We ran HSE06+D3(BJ) on Hf_Sn^{0} (site 1 of 3) in HfSn3S4Se4 (space group P3m1) (relative to the pure elements, supercell of 36 atoms) (remark: doubtful: it includes the strain energy of another functional's geometry) and found that its ΔEf is -3.06 eV.

When the Sr2HfTe4 (100) surface (space group Pbam) (t_film = 8.2 Å) is calculated with PBEsol, the surface energy γ is 0.57 J m-2.

We ran WC on Mn substituting for Ni (9-fold site) in a sheet of TaNi2Te3 (1 in 12) and found that its electronic DOS in a window of about ±0.4 eV centered on the Fermi energy is 0.572 states/eV per atom, its spin polarization ratio near the Fermi energy is -5.70 %, its net spin magnetization integrated over the cell is 3.869 Bohr magnetons and its highest spin moment of any atom is 3.090 Bohr magnetons.

We ran GAM on In_W in WAlO4 (space group Cmmm) (substitution level 1/4) (remark: doubtful: a missing or small moment may come from starting with too little spin, or none) and found that its electronic DOS in a window of about ±0.4 eV centered on the Fermi energy is 0.149 states/eV per atom.

When CoWP2 (space group P63/mmc) is calculated with PET-OMat-S (machine-learned potential), the ΔEf is -0.51 eV/atom.

When Y6CuSe3S2 (space group C2/m) is calculated with PET-OMat-S (machine-learned potential), the ΔEf is -1.63 eV/atom.

We ran r²SCAN+D3(BJ) on Br substituting for Se in Hg3ZnS2Se2 (space group Pmm2) (1 in 8) (remark: doubtful) and found that its ΔE_sub is 0.00 eV.

When the (10-11) surface of Hf5N4 (space group R-3m) (11.0 Å film) is calculated with r²SCAN (remark: doubtful: the cells may differ in a second way, such as a distortion that only some of them made, so their differences needn't come from the stated change), the electronic DOS in a window of about ±0.2 eV centered on the Fermi energy is 0.409 states/eV per atom.

We ran r²SCAN on Mo_Hf (next to 6 C) in HfZrCN (space group P3m1) (substitution level 1/8) and found that its electronic DOS in a window of about ±0.4 eV centered on the Fermi energy is 0.273 states/eV per atom.

When the (110) surface of Fe8Zn (space group I4/mmm) (11.9 Å film) is calculated with r²SCAN+rVV10, the work function Φ is 4.86 eV.

We ran HSE06 on Ag_Mg (site 3 of 3) in Mg5ZnO6 (space group R3) (substitution level 1/20) and found that its calculated largest spacing between adjacent energy levels near the Fermi level is 2.037 eV, its calculated occupied-unoccupied gap is 1.678 eV, its net spin magnetization integrated over the cell is 1 Bohr magnetons and its highest spin moment of any atom is 0.434 Bohr magnetons.

We ran PBEsol on S_N (next to 1 In and 5 Sc) in Sc2InN3 (space group P4/mmm) (substitution level 1/24) and found that its calculated occupied-unoccupied gap is 0.000 eV.

When Cd_In (site 2 of 3) in Ba2AgZn3In4 (space group C222) (substitution level 1/12) is calculated with HISS, the electronic DOS in a window of about ±0.4 eV centered on the Fermi energy is 0.449 states/eV per atom.

We ran r²SCAN on Co substituting for Pt in PtAg3 (space group Pm-3m) (1 in 8) and found that its net spin magnetization integrated over the cell is 1.936 Bohr magnetons and its highest spin moment of any atom is 2.045 Bohr magnetons.

When KYSiSe4 (space group P21) is calculated with MACE-MPA-0 (machine-learned potential), the elastic Debye temperature θD is 192.6 K.

When a (111)-oriented film of ThPb3 (≈11 Å thick, Pb → Sn substitution at the outermost Pb sites) is calculated with PBEsol, the average nearest-neighbor distance is 3.249 angstrom, the thickness excluding van der Waals radii is 8.425 angstrom and the substituent–host nearest-neighbor distance in the film is 3.416 angstrom.

We ran LDA on V_Tl^{0} in TlBi2Cl7 (space group P-1) (40-atom simulation cell) and found that its net spin magnetization integrated over the cell is 1 Bohr magnetons and its highest spin moment of any atom is 0.333 Bohr magnetons.

When Fe2PtPdSi2 (space group P4mm) is calculated with PBEsol+DMFT, the maximum PM-phase persistent d-shell moment is 1.488 Bohr magnetons and the maximum short-time (τ = 0) d-shell moment is 2.130 Bohr magnetons.

When Hg2Zn4S2Te3Se (space group Cm) is calculated with MACE-MPA-0 (machine-learned potential), the ΔEf is -0.41 eV/atom.

When the CsScCdCl6 (11-20) surface (space group P312) (t_film = 13.3 Å) is calculated with HSE06, the surface energy γ is 0.15 J m-2.

We ran HSE06 on Ir_Cd in ilmenite CdSnO3 (space group R-3) (substitution level 1/8) (remark: doubtful: it includes the strain energy of another functional's geometry) and found that its ΔE_sub is 3.75 eV.

When Lu_Ba (site 3 of 3) in 6H-Ba4Ta2O9 (space group P63/m) (substitution level 1/8) is calculated with r²SCAN+D3(BJ) (remark: doubtful: it includes the strain energy of another functional's geometry), the ΔE_sub is 0.52 eV.

We ran PBEsol on In5PAs2Sb2 (space group Imm2) (remark: without LO-TO splitting) and found that its highest-frequency Γ mode without LO–TO splitting is 305 cm-1.

We ran PBEsol on In6Al2Sb5PAs2 (space group Imm2) and found that its ΔEf is -0.11 eV/atom.